First-principles data

r2SCAN+rVV10 gives TaNaF$_6$ (R$\bar{3}$m, no. 166) (remark: doubtful: it includes the strain energy of another functional's geometry) a formation enthalpy of -3.31 eV atom⁻¹.